Within HSE06, a Ge dangling bond back-bonded to three O atoms near the GeO2/Ge(111) interface (5.9 Å deep in a-GeO2, measured from interface 2) (remark: one site in one model; its depth differs with its charge; this method missed its lab check) is found to have a thermodynamic transition level ε(+1/0) relative to the Ge valence band maximum of 0.42 eV. a Ge vacancy near the interface of Al2O3 on Ge(001) (4.7 Å into the Ge from interface 1, the upper (001) face of Ge against Al2O3, at a site bonded to 4 Ge) was studied in HISS (remark: one site in one model; one charge is only metastable; includes a wider rearrangement of the stack; not converged with the cell's size; the same calculation in HSE06 missed its lab check), where its thermodynamic transition level ε(-3/-4) relative to the Ge valence band maximum equals 1.09 eV.